Computed values

| formula | space group | case | measured | theory | remark | surface energy [J/m2] |
|---|---|---|---|---|---|---|
| rhombohedral PdGa$_2$Al$_2$Ge (11$\bar{2}$0) surface | R3m | slab thickness = 4.3 Å | - | PBEsol | - | 0.9 |
| hcp Gd | P63/mmc | (0001) surface, 5.8 Å film | - | revPBE | doubtful: it includes the strain energy of another functional's geometry | 0.8 |
| rhombohedral In$_5$As$_4$Sb (11$\bar{2}$0) surface | R3m | slab thickness = 6.6 Å | - | PBEsol | - | 0.5 |
| CSi3 | P3m1 | (11-20) surface, 5.0 Å film | - | PBEsol | - | 1.0 |
| 6R-CaSi2 | R-3m | (11-20) surface, 7.7 Å film | - | PW91 | doubtful: it includes the strain energy of another functional's geometry | 0.9 |
| Au | Im-3m | (111) surface, 3.7 Å film | Au (fcc, Fm-3m): mean surface energy 1.4 J/m² (solid surface tension) | EAM (force field) | doubtful | 1.2 |
| rhombohedral Zn$_2$SSe (11$\bar{2}$0) surface | R3m | slab thickness = 7.8 Å | - | PBE | doubtful: it includes the strain energy of another functional's geometry | 0.3 |
| RuO2 | P42/mnm | (001) surface, 4.6 Å film | - | PBE+D2 | doubtful: it includes the strain energy of another functional's geometry | 2.5 |
| M'-type LuTaO$_4$ (010) surface | - | slab thickness = 10.8 Å | - | r2SCAN | doubtful: it includes the strain energy of another functional's geometry | 0.8 |
| trigonal NiTeSe (11$\bar{2}$0) surface | P3m1 | slab thickness = 5.6 Å | - | r2SCAN | - | 0.6 |
| Cs2GeCl6 | Fm-3m | (111) surface, 11.4 Å film | - | LAK | doubtful: it includes the strain energy of another functional's geometry | 0.1 |
| monoclinic InGaAlP$_3$ (010) surface | Cm | slab thickness = 8.0 Å | - | PBE | - | 0.7 |
| orthorhombic tridymite (SiO$_2$) | C222$_1$ | (110) surface, slab thickness = 4.3 Å | SiO2 (amorphous): mean surface energy 0.27 J/m² (surface enthalpy) | PBE | doubtful: it includes the strain energy of another functional's geometry | 0.5 |
| hexagonal Ta$_5$NbN$_6$ (10$\bar{1}$0) surface | P$\bar{6}$2m | slab thickness = 9.0 Å | - | LDA | doubtful: it includes the strain energy of another functional's geometry | 3.9 |
| monoclinic Cu$_4$Al$_3$ (100) surface | C2/m | slab thickness = 12.7 Å | - | PW91 | doubtful: it includes the strain energy of another functional's geometry | 1.5 |
| tetragonal LiMgAs (100) surface | P4/nmm | slab thickness = 11.8 Å | - | PBEsol | - | 0.9 |
| tetragonal HfZrC$_2$ (110) surface | P4/mmm | slab thickness = 9.4 Å | - | r²SCAN+SOC | - | 1.8 |
| monoclinic WMo (100) surface | C2/m | slab thickness = 4.4 Å | - | EAM (force field) | - | 2.4 |
| rhombohedral Mg$_2$CdZnS$_4$ (11$\bar{2}$0) surface | R$\bar{3}$m | slab thickness = 7.4 Å | - | SevenNet-0 (machine-learned potential) | - | 0.5 |
| cubic Mg$_2$Si (110) surface | - | slab thickness = 11.2 Å | - | r²SCAN+D3(BJ) | doubtful: it includes the strain energy of another functional's geometry | 1.1 |
| NaCl-type CaTe (001) surface | - | slab thickness = 18.9 Å | - | PBEsol+D3(BJ) | doubtful: it includes the strain energy of another functional's geometry | 0.6 |
| tetragonal YInN$_2$ (001) surface | I4$_1$/amd | slab thickness = 9.3 Å | - | PBEsol | - | 1.1 |
| GeSiO4 | P21/c | (001) surface, 7.1 Å film | - | SCAN | doubtful: it includes the strain energy of another functional's geometry | 1.8 |
| CaC2-II | C2/c | (010) surface, 6.1 Å film | - | PET-OMat-S (machine-learned potential) | - | 0.9 |
| tetragonal Pd$_3$Cu (100) surface | I4/mmm | slab thickness = 3.8 Å | - | MEAM (force field) | - | 1.6 |
| hexagonal ScAu$_3$ (0001) surface | P6$_3$/mmc | slab thickness = 7.2 Å | - | PBEsol | doubtful: it includes the strain energy of another functional's geometry | 1.3 |
| orthorhombic ReP$_3$ (001) surface | Pnma | slab thickness = 5.2 Å | - | PBE | - | 1.7 |
| beta-Ge$_3$N$_4$ (0001) surface | P6$_3$/m | slab thickness = 6.2 Å | - | LDA | doubtful: it includes the strain energy of another functional's geometry | 2.2 |
| hexagonal CdS (10$\bar{1}$0) surface | - | slab thickness = 10.9 Å | - | r2SCAN | doubtful: it includes the strain energy of another functional's geometry | 0.4 |
| tetragonal Li$_3$Ag$_2$ (110) surface | P4/mmm | slab thickness = 8.9 Å | - | PBEsol | - | 0.7 |
| orthorhombic CoCuAl$_2$ (100) surface | Pmn2$_1$ | slab thickness = 8.3 Å | - | PBEsol | - | 1.6 |
| NbCo2Al | P4/mmm | (110) surface, 7.8 Å film | - | PET-OMat-S (machine-learned potential) | - | 2.2 |